Relaxed structures from a DFT study of Cd on Al's site in Al7BN8 (Cm)

They can include metastable forms and reference structures, such as a clean host or a free molecule. Learned potentials proposed many of the starting structures, and made any amorphous part.

A periodic cell (Al41B6CdN48, charge -1), relaxed in r2SCAN with forces of up to 0.27 eV/Å left:
96
Lattice="9.7657 0 0.0055 4.8829 -9.1373 0.0027 -0.0177 0 -10.5579" pbc="T T T"
Al 4.867 -3.046 -10.552
Al 4.947 -6.081 -10.547
N 8.02 -3.009 -10.54
Al 9.891 -3.046 -10.534
Al 5.047 -0.019 -10.545
Al 7.379 -4.515 -9.677
Al 2.505 -1.509 -9.66
N 5.163 -7.641 -9.628
Cd 7.361 -7.601 -9.597
N 10.382 -7.591 -9.626
Al 12.301 -7.582 -9.641
Al 2.473 -4.604 -9.646
N 5.491 -4.551 -9.642
N 10.367 -4.588 -9.625
N 5.513 -1.569 -9.621
Al 7.374 -1.551 -9.64
N 10.383 -1.494 -9.639
Al 4.957 -4.593 -7.865
Al 9.829 -4.564 -7.855
Al 4.953 -1.524 -7.857
Al 9.857 -1.524 -7.857
Al 4.901 -7.607 -7.832
Al 9.86 -7.646 -7.826
N 12.756 -7.487 -7.751
N 3.037 -4.705 -7.804
N 7.915 -4.458 -7.807
N 7.936 -1.648 -7.802
N 3.043 -1.414 -7.797
N 8.001 -7.782 -7.517
N 5.711 -9.13 -6.998
N 5.541 -6.1 -6.989
N 10.583 -6.085 -7
B 12.206 -6.106 -6.984
Al 2.502 -3.054 -6.993
N 5.709 -3.058 -7.018
B 7.34 -3.055 -7.003
N 10.425 -3.048 -6.997
N 5.557 -0.035 -6.974
Al 7.384 -0.016 -6.966
B 7.362 -9.116 -6.932
Al 7.388 -6.106 -6.943
N 12.749 -6.098 -5.386
N 7.865 -3.042 -5.416
Al 4.881 -6.096 -5.272
N 3.137 -3.06 -5.268
Al 9.763 -3.051 -5.283
Al 5.01 -3.049 -5.264
N 2.978 -0.037 -5.329
Al 4.875 -0.013 -5.267
N 8.014 -6.072 -5.215
Al 9.885 -6.095 -5.25
Al 0.138 -0.003 -5.249
N 8.027 -0.006 -5.244
Al 12.264 -7.652 -4.36
N 5.503 -7.59 -4.351
N 10.383 -7.645 -4.36
N 5.49 -4.591 -4.361
Al 7.369 -4.578 -4.376
Al 2.499 -4.545 -4.374
N 10.388 -4.543 -4.363
Al 2.488 -1.587 -4.36
N 10.373 -1.561 -4.354
N 5.504 -1.511 -4.354
Al 7.382 -1.496 -4.366
Al 7.386 -7.584 -4.349
Al 4.97 -7.62 -2.57
Al 9.836 -7.607 -2.581
Al 4.96 -4.553 -2.579
N 7.923 -4.641 -2.573
Al 9.834 -4.575 -2.588
Al 4.949 -1.538 -2.576
Al 9.846 -1.518 -2.575
N 12.818 -7.739 -2.523
N 7.926 -7.488 -2.523
N 3.047 -4.449 -2.537
N 3.035 -1.688 -2.548
N 7.933 -1.396 -2.531
N 5.724 -0.002 -1.762
N 5.709 -6.078 -1.736
N 10.437 -6.091 -1.746
Al 12.266 -6.091 -1.72
B 7.363 -6.035 -1.729
B 2.465 -3.058 -1.726
N 10.596 -3.051 -1.735
N 5.55 -3.043 -1.711
Al 7.394 -3.031 -1.705
N 0.668 -0.004 -1.718
Al 2.516 -0.021 -1.719
B 7.336 -0.009 -1.73
N 7.944 -5.886 -0.281
N 2.989 -3.082 -0.125
N 3.252 -0.186 -0.092
N 7.835 -0.02 -0.147
Al 9.79 -6.083 -0.018
N 12.859 -6.067 0.003
Al 9.729 -0.018 -0.009

A periodic cell (Al41B6CdN48, charge +1), relaxed in r2SCAN with forces of up to 0.35 eV/Å left:
96
Lattice="9.7657 0 0.0055 4.8829 -9.1373 0.0027 -0.0177 0 -10.5579" pbc="T T T"
Al 4.997 -6.086 -10.551
N 8.02 -3.087 -10.541
Al 9.904 -3.089 -10.52
Al 5.102 -0.026 -10.549
Al 9.896 -6.119 -10.414
N 10.593 -7.654 -9.679
Al 12.46 -7.615 -9.664
N 8.184 -6.064 -9.726
Al 2.494 -1.573 -9.701
N 5.068 -7.679 -9.622
Al 2.535 -4.614 -9.632
N 5.514 -4.557 -9.644
N 10.462 -4.561 -9.578
N 5.498 -1.591 -9.613
Al 7.363 -1.573 -9.65
N 10.376 -1.515 -9.646
Cd 7.175 -7.954 -9.529
Al 7.374 -4.448 -9.484
N 8.391 -6.702 -8.291
Al 10.051 -7.467 -7.945
Al 4.968 -4.552 -7.859
Al 9.792 -1.564 -7.881
Al 4.935 -1.472 -7.854
Al 4.896 -7.593 -7.801
N 3.091 -4.695 -7.793
Al 9.797 -4.569 -7.844
N 7.897 -1.549 -7.8
N 2.981 -1.417 -7.765
N 12.783 -7.455 -7.714
N 7.877 -4.171 -7.692
N 10.35 -9.051 -7.023
Al 12.214 -9.092 -6.968
N 5.578 -6.085 -7.002
N 10.688 -6.014 -6.958
Al 7.398 -5.847 -7.026
Al 2.472 -3.129 -6.978
N 5.669 -2.987 -6.998
N 10.406 -3.041 -6.98
B 7.316 -2.937 -6.965
N 0.835 -0.053 -6.993
B 12.253 -6.07 -6.945
B 2.287 -0.44 -6.795
N 12.766 -6.089 -5.356
N 7.846 -2.994 -5.36
N 2.938 -0.078 -5.449
Al 9.746 -9.136 -5.296
Al 4.878 -6.089 -5.281
N 8.011 -6.096 -5.315
Al 9.896 -6.09 -5.267
N 3.107 -3.075 -5.258
Al 4.98 -3.036 -5.259
Al 9.739 -3.045 -5.269
N 12.849 -9.134 -5.239
Al 0.058 -0.021 -5.233
Al 7.343 -7.611 -4.486
N 5.482 -7.607 -4.382
N 10.339 -7.64 -4.355
Al 12.232 -7.637 -4.356
Al 2.468 -4.556 -4.363
N 5.496 -4.59 -4.371
Al 7.368 -4.574 -4.431
N 5.457 -1.487 -4.364
N 10.346 -4.55 -4.339
Al 2.464 -1.624 -4.34
N 10.362 -1.552 -4.349
Al 7.337 -1.485 -4.344
Al 4.916 -7.674 -2.603
Al 9.823 -7.613 -2.569
N 7.869 -7.475 -2.603
N 7.874 -4.779 -2.559
Al 9.822 -4.617 -2.565
Al 4.913 -4.55 -2.604
N 3.019 -1.698 -2.556
Al 4.929 -1.547 -2.581
Al 9.824 -1.548 -2.575
N 12.784 -7.75 -2.526
N 3.009 -4.469 -2.534
N 7.91 -1.444 -2.529
B 7.2 -6.13 -2.217
N 5.741 -6.119 -1.798
N 5.707 -0.02 -1.78
N 10.364 -6.11 -1.661
Al 12.227 -6.111 -1.697
B 2.446 -3.095 -1.722
N 5.53 -3.067 -1.728
Al 7.36 -3.081 -1.695
N 10.568 -3.079 -1.732
Al 2.496 -0.051 -1.743
N 0.658 -0.021 -1.729
B 7.318 -0.049 -1.734
N 7.841 -0.086 -0.188
N 3.001 -3.103 -0.145
N 3.295 -0.243 -0.132
N 12.921 -6.061 -0.021
Al 4.887 -3.057 -0.004
Al 9.697 -0.077 -0.038

A periodic cell (Al41B6CdN48, charge +3), relaxed in r2SCAN with forces of up to 0.43 eV/Å left:
96
Lattice="9.7657 0 0.0055 4.8829 -9.1373 0.0027 -0.0177 0 -10.5579" pbc="T T T"
Al 10.051 -6.155 -10.461
N 8.018 -3.095 -10.536
Al 9.896 -3.067 -10.545
Cd 7.126 -7.885 -9.694
N 10.588 -7.688 -9.677
Al 12.457 -7.637 -9.677
Al 2.496 -1.565 -9.688
N 5.056 -7.659 -9.632
Al 2.515 -4.601 -9.63
N 5.526 -4.593 -9.644
N 10.403 -4.566 -9.583
N 5.492 -1.608 -9.616
Al 7.359 -1.569 -9.649
N 10.379 -1.508 -9.647
N 8.377 -6.039 -9.463
Al 7.352 -4.374 -9.438
N 8.426 -6.664 -8.31
Al 10.167 -7.53 -7.927
Al 4.944 -4.562 -7.856
Al 4.938 -1.49 -7.854
Al 9.799 -1.537 -7.882
Al 4.868 -7.601 -7.799
N 3.058 -4.701 -7.801
Al 9.833 -4.479 -7.808
N 7.901 -1.567 -7.8
N 2.987 -1.395 -7.768
N 12.743 -7.464 -7.733
N 7.906 -4.184 -7.669
N 10.364 -9.084 -7.013
Al 12.227 -9.124 -6.952
N 5.569 -6.099 -7.017
B 12.243 -6.057 -6.962
N 10.62 -6 -6.98
Al 2.49 -3.103 -6.969
N 5.672 -3.009 -7.006
N 10.429 -2.992 -6.964
N 0.846 -0.026 -7.005
Al 7.362 -5.802 -6.95
B 7.326 -2.938 -6.945
B 2.291 -0.436 -6.786
N 12.738 -6.088 -5.393
N 7.843 -2.996 -5.362
N 2.939 -0.075 -5.448
Al 4.865 -6.093 -5.281
N 8.004 -6.098 -5.292
Al 9.881 -6.09 -5.252
N 3.114 -3.075 -5.258
Al 4.984 -3.044 -5.258
Al 9.739 -3.029 -5.256
Al 4.863 -0.012 -5.293
Al 0.068 -0.019 -5.229
N 7.979 -0.002 -5.242
Al 7.331 -7.617 -4.477
N 5.473 -7.601 -4.381
N 10.333 -7.644 -4.367
Al 12.225 -7.646 -4.369
Al 2.459 -4.552 -4.373
N 5.491 -4.601 -4.375
Al 7.362 -4.567 -4.411
N 5.459 -1.497 -4.367
N 10.339 -4.546 -4.346
Al 2.467 -1.628 -4.337
Al 7.337 -1.483 -4.339
N 10.368 -1.546 -4.344
Al 4.913 -7.684 -2.607
Al 9.819 -7.63 -2.586
N 7.864 -7.48 -2.593
N 7.871 -4.783 -2.552
Al 9.819 -4.614 -2.573
Al 4.912 -4.548 -2.613
Al 4.936 -1.561 -2.588
Al 9.82 -1.547 -2.578
N 12.782 -7.759 -2.535
N 3.01 -4.473 -2.542
N 3.023 -1.711 -2.547
N 7.907 -1.446 -2.524
B 7.194 -6.131 -2.23
N 5.739 -6.126 -1.786
Al 2.496 -0.072 -1.759
N 5.704 -0.028 -1.787
N 10.367 -6.121 -1.688
Al 12.234 -6.115 -1.739
B 2.443 -3.094 -1.741
N 5.528 -3.077 -1.723
Al 7.357 -3.084 -1.696
N 10.57 -3.082 -1.74
B 7.317 -0.057 -1.749
N 0.661 -0.025 -1.726
N 7.835 -0.089 -0.188
N 2.988 -3.103 -0.131
N 3.292 -0.208 -0.117
Al 9.684 -0.089 -0.051
Al 4.947 -6.072 -0.022
N 12.858 -6.061 -0.023
Al 4.885 -3.07 -0.008
Al 5.131 -0.055 -0.008

A periodic cell (Al41B6CdN48, atomic moments summing to 0.7 μB), relaxed in r2SCAN with forces of up to 0.20 eV/Å left:
96
Lattice="9.7657 0 0.0055 4.8829 -9.1373 0.0027 -0.0177 0 -10.5579" pbc="T T T"
N 8.024 -3.021 -10.544
Al 9.897 -3.039 -10.535
Al 5.076 -0.023 -10.549
Al 7.363 -4.503 -9.665
N 5.203 -7.617 -9.619
Cd 7.38 -7.591 -9.593
N 10.364 -7.587 -9.625
Al 12.282 -7.574 -9.636
Al 2.471 -4.597 -9.643
N 10.362 -4.588 -9.63
N 5.486 -4.549 -9.641
N 5.515 -1.569 -9.62
Al 7.378 -1.557 -9.635
Al 2.499 -1.509 -9.64
N 10.382 -1.484 -9.635
Al 4.949 -4.593 -7.861
Al 9.83 -4.565 -7.855
Al 4.954 -1.53 -7.854
Al 9.849 -1.529 -7.851
Al 9.875 -7.653 -7.818
Al 4.897 -7.609 -7.818
N 12.754 -7.492 -7.759
N 3.032 -4.707 -7.804
N 7.914 -4.47 -7.813
N 7.931 -1.657 -7.8
N 3.041 -1.415 -7.793
N 7.986 -7.807 -7.527
N 5.706 -9.135 -6.996
N 5.536 -6.101 -6.988
N 10.581 -6.089 -7.004
B 12.207 -6.106 -6.984
Al 2.499 -3.06 -6.986
N 5.709 -3.062 -7.018
B 7.334 -3.054 -6.999
N 10.424 -3.051 -6.997
N 5.555 -0.039 -6.974
Al 7.384 -0.025 -6.964
Al 7.374 -6.096 -6.943
B 2.469 -0.005 -6.919
N 12.745 -6.1 -5.39
N 7.864 -3.049 -5.417
Al 4.877 -6.097 -5.269
N 3.137 -3.058 -5.263
Al 5.011 -3.051 -5.262
Al 9.763 -3.051 -5.283
N 2.979 -0.037 -5.336
Al 4.879 -0.018 -5.263
N 8.02 -6.086 -5.227
Al 9.895 -6.096 -5.249
Al 0.133 -0.007 -5.246
N 8.026 -0.008 -5.245
Al 12.263 -7.654 -4.362
N 5.502 -7.592 -4.353
Al 7.382 -7.589 -4.354
N 10.383 -7.648 -4.363
N 5.494 -4.595 -4.362
Al 7.37 -4.585 -4.383
Al 2.499 -4.544 -4.374
N 10.388 -4.543 -4.365
Al 2.489 -1.586 -4.356
N 10.376 -1.561 -4.351
N 5.506 -1.515 -4.353
Al 7.384 -1.498 -4.365
Al 4.966 -7.619 -2.575
Al 9.841 -7.607 -2.588
N 7.926 -4.651 -2.57
Al 9.843 -4.571 -2.593
Al 4.958 -4.548 -2.584
Al 4.957 -1.539 -2.579
Al 9.848 -1.512 -2.574
N 12.817 -7.739 -2.523
N 7.927 -7.484 -2.526
N 3.046 -4.443 -2.533
N 3.04 -1.678 -2.534
N 7.935 -1.393 -2.526
B 7.351 -6.036 -1.763
N 5.729 0 -1.763
N 5.553 -9.134 -1.708
N 5.706 -6.077 -1.741
N 10.437 -6.09 -1.748
Al 12.268 -6.089 -1.723
B 2.463 -3.052 -1.725
N 5.551 -3.043 -1.711
Al 7.391 -3.029 -1.709
N 10.597 -3.047 -1.734
Al 2.512 -0.008 -1.732
B 7.341 -0.003 -1.736
N 7.932 -5.901 -0.303
N 2.989 -3.066 -0.123
N 3.263 -0.172 -0.087
N 7.836 -0.01 -0.133
Al 4.959 -6.066 0.003
Al 9.809 -6.081 -0.027
N 12.855 -6.068 0.007
Al 4.887 -3.043 0.003
Al 9.733 -0.011 -0.005

A periodic cell (Al41B6CdN48, charge +2, atomic moments summing to 0.7 μB), relaxed in r2SCAN with forces of up to 0.45 eV/Å left:
96
Lattice="9.7657 0 0.0055 4.8829 -9.1373 0.0027 -0.0177 0 -10.5579" pbc="T T T"
N 8.018 -3.099 -10.537
Al 9.901 -3.081 -10.534
Al 9.962 -6.135 -10.433
N 10.584 -7.67 -9.676
Al 12.45 -7.627 -9.671
Al 2.499 -1.583 -9.706
N 10.38 -1.512 -9.651
N 5.071 -7.671 -9.628
N 8.271 -6.068 -9.563
Al 2.525 -4.61 -9.636
N 5.52 -4.579 -9.645
N 10.441 -4.561 -9.586
N 5.495 -1.601 -9.618
Al 7.362 -1.573 -9.65
Cd 7.149 -7.981 -9.521
Al 7.36 -4.418 -9.457
N 8.385 -6.699 -8.302
Al 10.097 -7.49 -7.935
Al 4.955 -4.555 -7.858
Al 4.939 -1.482 -7.857
Al 9.795 -1.547 -7.886
Al 4.869 -7.589 -7.802
N 3.076 -4.692 -7.8
Al 9.825 -4.518 -7.831
N 7.898 -1.556 -7.8
N 2.985 -1.4 -7.77
N 12.758 -7.456 -7.725
N 7.897 -4.18 -7.681
N 10.35 -9.064 -7.021
Al 12.215 -9.104 -6.964
N 5.572 -6.09 -7.01
B 12.242 -6.06 -6.952
N 10.659 -6.003 -6.972
Al 7.381 -5.825 -6.988
Al 2.483 -3.114 -6.975
N 5.674 -2.997 -7.002
N 10.42 -3.011 -6.975
B 7.325 -2.939 -6.956
N 0.842 -0.034 -7.004
B 2.288 -0.437 -6.788
N 12.755 -6.086 -5.372
N 7.847 -2.993 -5.362
N 2.939 -0.075 -5.449
Al 4.872 -6.087 -5.282
N 8.009 -6.097 -5.305
Al 9.892 -6.085 -5.265
N 3.112 -3.071 -5.259
Al 4.984 -3.041 -5.259
Al 9.742 -3.035 -5.265
Al 4.864 -0.004 -5.296
N 12.854 -9.136 -5.243
Al 0.062 -0.017 -5.233
Al 7.336 -7.612 -4.482
N 5.477 -7.602 -4.383
N 10.334 -7.638 -4.363
Al 12.228 -7.64 -4.366
Al 2.465 -4.552 -4.369
N 5.496 -4.594 -4.371
Al 7.367 -4.57 -4.424
N 5.458 -1.492 -4.367
N 10.344 -4.545 -4.342
Al 2.465 -1.625 -4.337
Al 7.337 -1.482 -4.343
N 10.365 -1.546 -4.349
Al 4.913 -7.678 -2.606
Al 9.823 -7.62 -2.579
N 7.868 -7.476 -2.6
N 7.875 -4.781 -2.559
Al 9.822 -4.612 -2.569
Al 4.913 -4.548 -2.608
N 3.022 -1.699 -2.551
Al 4.934 -1.554 -2.585
Al 9.823 -1.548 -2.577
N 12.781 -7.753 -2.533
N 3.01 -4.473 -2.538
N 7.909 -1.444 -2.527
B 7.197 -6.13 -2.229
N 5.743 -6.122 -1.794
N 5.704 -0.023 -1.784
N 10.362 -6.114 -1.671
Al 12.228 -6.114 -1.715
B 2.45 -3.095 -1.731
N 5.534 -3.072 -1.727
Al 7.364 -3.083 -1.697
N 10.573 -3.079 -1.737
Al 2.495 -0.055 -1.746
B 7.317 -0.051 -1.741
N 0.658 -0.021 -1.73
N 7.838 -0.088 -0.188
N 3.002 -3.109 -0.145
N 3.29 -0.224 -0.123
Al 4.983 -6.084 -0.009
N 12.895 -6.066 -0.022
Al 4.89 -3.068 -0.009
Al 9.691 -0.081 -0.048
Al 5.123 -0.04 0

A periodic cell (Al41B6CdN48, charge -3), relaxed in r2SCAN with forces of up to 0.25 eV/Å left:
96
Lattice="9.7657 0 0.0055 4.8829 -9.1373 0.0027 -0.0177 0 -10.5579" pbc="T T T"
Al 4.855 -3.046 -10.552
N 7.996 -3.009 -10.518
Al 9.868 -3.019 -10.525
Al 5.015 -0.023 -10.539
Al 12.295 -7.576 -9.699
Al 2.475 -4.586 -9.704
Al 7.376 -4.521 -9.667
N 5.166 -7.624 -9.62
Cd 7.355 -7.556 -9.582
N 10.374 -7.588 -9.642
N 5.492 -4.551 -9.633
N 10.366 -4.569 -9.639
N 5.493 -1.567 -9.603
Al 7.357 -1.554 -9.606
Al 2.49 -1.483 -9.625
N 10.366 -1.475 -9.616
N 3.033 -4.674 -7.875
Al 4.946 -4.594 -7.856
Al 9.825 -4.555 -7.867
Al 4.884 -7.588 -7.824
Al 9.849 -7.637 -7.837
N 12.738 -7.496 -7.822
N 7.91 -4.452 -7.795
N 7.926 -1.642 -7.771
Al 4.943 -1.519 -7.838
Al 9.847 -1.514 -7.836
N 3.036 -1.405 -7.765
N 7.993 -7.777 -7.505
B 12.202 -6.107 -7.058
N 5.698 -9.12 -6.988
N 5.526 -6.092 -6.955
N 10.553 -6.078 -7.042
Al 2.503 -3.076 -6.974
N 5.704 -3.05 -7.006
B 7.342 -3.04 -6.98
N 10.423 -3.046 -6.993
N 5.552 -0.021 -6.973
B 7.367 -9.113 -6.903
Al 12.265 -9.117 -6.943
Al 7.374 -6.101 -6.917
N 12.71 -6.088 -5.6
N 7.877 -3.027 -5.408
Al 9.918 -6.085 -5.253
Al 9.783 -3.055 -5.265
N 2.991 -0.037 -5.325
Al 5.01 -9.129 -5.233
Al 9.778 -9.129 -5.247
N 12.902 -9.09 -5.214
Al 4.81 -6.087 -5.199
N 8.031 -6.064 -5.205
N 3.131 -3.094 -5.24
Al 5.002 -3.044 -5.248
N 5.529 -7.603 -4.354
N 10.405 -7.629 -4.356
N 5.519 -4.562 -4.364
Al 7.381 -4.57 -4.358
N 10.412 -4.541 -4.358
Al 7.397 -7.578 -4.33
Al 12.333 -7.501 -4.272
Al 2.569 -4.675 -4.286
Al 2.49 -1.597 -4.343
N 10.371 -1.552 -4.346
N 5.502 -1.501 -4.346
Al 7.385 -1.466 -4.349
Al 9.877 -7.608 -2.572
Al 4.869 -7.544 -2.596
Al 4.859 -4.616 -2.605
N 7.949 -4.648 -2.559
Al 9.874 -4.554 -2.58
Al 4.929 -1.553 -2.565
Al 9.824 -1.481 -2.563
N 7.957 -7.468 -2.51
N 3.021 -1.597 -2.533
N 7.919 -1.461 -2.52
N 12.755 -7.949 -2.412
N 2.984 -4.218 -2.426
Al 12.352 -6.079 -1.911
N 10.478 -6.08 -1.76
N 5.528 -9.088 -1.719
Al 7.379 -9.101 -1.707
N 5.752 -6.071 -1.711
B 7.383 -6.019 -1.726
N 5.525 -3.078 -1.716
Al 7.371 -3.066 -1.698
B 2.453 -2.969 -1.696
N 10.56 -2.992 -1.71
B 7.324 -0.067 -1.697
N 5.693 -0.042 -1.734
N 7.976 -5.87 -0.274
N 12.855 -6.056 -0.072
N 2.98 -3.018 -0.08
N 3.215 -0.155 -0.064
N 7.827 -0.058 -0.098
Al 4.956 -6.074 -0.001
Al 9.824 -6.071 -0.043
Al 9.718 0 -0.008

A periodic cell (Al41B6CdN48, charge -2, atomic moments summing to 0.4 μB), relaxed in r2SCAN with forces of up to 0.22 eV/Å left:
96
Lattice="9.7657 0 0.0055 4.8829 -9.1373 0.0027 -0.0177 0 -10.5579" pbc="T T T"
Al 4.94 -6.073 -10.547
Al 4.859 -3.042 -10.549
N 8.006 -3.004 -10.526
Al 9.877 -3.027 -10.526
Al 5.027 -0.017 -10.539
Al 12.296 -7.574 -9.669
Al 2.472 -4.591 -9.674
Al 7.376 -4.512 -9.669
N 5.162 -7.628 -9.619
Cd 7.355 -7.572 -9.586
N 10.376 -7.586 -9.632
N 10.365 -4.574 -9.631
N 5.49 -4.547 -9.633
N 5.5 -1.564 -9.609
Al 2.494 -1.49 -9.638
Al 7.363 -1.549 -9.62
N 10.371 -1.478 -9.625
Al 4.949 -4.589 -7.856
Al 9.826 -4.554 -7.86
Al 4.89 -7.591 -7.823
Al 9.852 -7.637 -7.829
N 12.744 -7.487 -7.785
N 3.032 -4.685 -7.84
N 7.91 -4.454 -7.798
N 7.929 -1.641 -7.781
Al 4.945 -1.518 -7.845
Al 9.85 -1.515 -7.844
N 3.037 -1.404 -7.776
N 7.994 -7.774 -7.508
N 5.7 -9.12 -6.991
Al 12.262 -9.131 -6.951
N 5.529 -6.09 -6.963
N 10.564 -6.077 -7.019
B 12.2 -6.103 -7.021
Al 2.501 -3.061 -6.981
N 5.705 -3.05 -7.009
B 7.34 -3.041 -6.988
N 10.423 -3.043 -6.993
N 5.551 -0.024 -6.972
B 7.364 -9.108 -6.914
Al 7.377 -6.1 -6.925
N 12.725 -6.089 -5.504
N 7.871 -3.031 -5.409
Al 9.767 -9.134 -5.253
N 3.13 -3.072 -5.25
Al 5.003 -3.038 -5.254
Al 9.773 -3.049 -5.271
N 2.984 -0.031 -5.326
Al 5.013 -9.133 -5.237
N 12.903 -9.111 -5.225
Al 4.843 -6.086 -5.227
N 8.021 -6.063 -5.206
Al 9.899 -6.086 -5.248
N 5.514 -7.595 -4.351
N 10.396 -7.632 -4.356
N 5.504 -4.568 -4.361
Al 7.373 -4.568 -4.362
N 10.403 -4.538 -4.358
Al 7.381 -1.477 -4.355
Al 7.39 -7.576 -4.337
Al 12.299 -7.575 -4.314
Al 2.536 -4.602 -4.328
Al 2.487 -1.585 -4.348
N 10.37 -1.553 -4.346
N 5.5 -1.501 -4.347
Al 4.916 -7.572 -2.581
Al 9.854 -7.604 -2.575
Al 4.906 -4.584 -2.591
N 7.936 -4.64 -2.561
Al 9.853 -4.56 -2.582
Al 4.936 -1.542 -2.567
Al 9.833 -1.492 -2.565
N 12.78 -7.863 -2.455
N 7.941 -7.473 -2.514
N 3.009 -4.306 -2.468
N 3.025 -1.633 -2.536
N 7.924 -1.429 -2.523
N 10.462 -6.082 -1.754
Al 12.315 -6.081 -1.819
N 5.536 -9.105 -1.715
Al 7.386 -9.123 -1.709
N 5.731 -6.069 -1.714
B 7.375 -6.018 -1.723
N 5.533 -3.06 -1.712
B 2.456 -3.005 -1.705
Al 7.378 -3.045 -1.698
N 10.573 -3.016 -1.719
N 5.704 -0.019 -1.744
B 7.326 -0.037 -1.709
N 7.963 -5.871 -0.275
N 2.981 -3.042 -0.097
N 3.229 -0.165 -0.075
N 7.827 -0.036 -0.118
Al 9.81 -6.073 -0.03
N 12.854 -6.057 -0.038
Al 9.72 -0.003 -0.006

A periodic cell (Al41B6CdN48, charge -1), relaxed in r2SCAN with forces of up to 0.27 eV/Å left:
96
Lattice="9.7657 0 0.0055 4.8829 -9.1373 0.0027 -0.0177 0 -10.5579" pbc="T T T"
N 12.89 -6.092 -10.532
Al 4.871 -3.04 -10.545
N 8.014 -3.039 -10.53
Al 9.89 -3.048 -10.525
N 3.142 -0.025 -10.547
Al 5.002 -0.008 -10.544
N 5.582 -7.644 -9.877
Al 7.396 -7.651 -9.663
N 10.32 -7.586 -9.66
Al 12.197 -7.569 -9.655
Al 2.49 -4.604 -9.641
N 10.375 -4.598 -9.634
N 5.482 -4.54 -9.637
Al 7.364 -4.534 -9.643
Al 2.488 -1.493 -9.641
N 5.504 -1.543 -9.636
Al 7.381 -1.547 -9.64
N 10.37 -1.498 -9.632
Al 9.816 -4.555 -7.859
Al 4.955 -1.513 -7.859
N 7.915 -7.752 -7.792
Cd 4.869 -7.654 -7.85
Al 9.849 -7.626 -7.849
N 12.478 -7.451 -7.795
N 3.021 -4.698 -7.806
Al 4.949 -4.556 -7.846
N 7.923 -4.423 -7.813
N 7.924 -1.629 -7.796
Al 9.85 -1.555 -7.84
N 3.066 -1.436 -7.812
Al 12.218 -9.128 -6.97
Al 7.397 -6.083 -6.966
N 10.516 -6.06 -6.989
B 12.136 -6.1 -7.009
Al 2.498 -3.059 -6.985
N 10.425 -3.076 -6.989
N 5.713 -3.011 -7.016
B 7.334 -3.039 -7.003
B 2.473 -0.056 -6.968
N 5.502 -0.017 -6.973
N 5.612 -5.902 -6.878
N 0.938 -0.208 -6.899
N 12.733 -6.093 -5.387
N 7.867 -3.048 -5.399
N 3.012 -0.011 -5.353
Al 4.877 -6.067 -5.256
Al 9.767 -3.058 -5.277
N 3.139 -3.047 -5.257
Al 5.019 -3.039 -5.261
Al 4.886 -0.005 -5.254
N 8.028 -0.001 -5.26
N 8.03 -6.093 -5.227
Al 9.889 -6.089 -5.233
Al 0.147 -0.024 -5.241
N 5.496 -7.59 -4.357
Al 7.379 -7.587 -4.363
Al 12.272 -7.646 -4.362
Al 7.37 -4.6 -4.366
Al 2.501 -4.54 -4.367
Al 2.496 -1.564 -4.358
Al 7.39 -1.493 -4.367
N 10.394 -7.64 -4.345
N 5.494 -4.565 -4.327
N 10.389 -4.543 -4.342
N 10.38 -1.579 -4.331
N 5.514 -1.501 -4.345
Al 4.971 -7.626 -2.577
Al 9.843 -7.603 -2.573
Al 9.845 -4.576 -2.574
Al 4.957 -4.539 -2.571
Al 4.965 -1.534 -2.575
Al 9.841 -1.533 -2.575
N 12.815 -7.741 -2.514
N 7.926 -7.489 -2.514
N 7.932 -4.682 -2.521
N 3.043 -4.441 -2.516
N 3.05 -1.659 -2.518
N 7.927 -1.401 -2.517
N 5.716 -6.068 -1.769
N 0.668 -0.025 -1.757
N 10.6 -9.135 -1.737
B 12.229 -9.135 -1.713
B 7.343 -6.08 -1.719
N 10.436 -6.09 -1.719
Al 12.276 -6.092 -1.7
N 10.598 -3.053 -1.72
B 2.464 -3.05 -1.712
N 5.551 -3.036 -1.699
Al 7.39 -3.044 -1.696
Al 2.504 -0.007 -1.704
N 12.75 -9.132 -0.116
N 7.883 -6.067 -0.133
N 2.991 -3.049 -0.118
Al 5.029 -6.085 -0.009
Al 9.762 -6.08 -0.008
Al 0.013 -0.005 -0.037
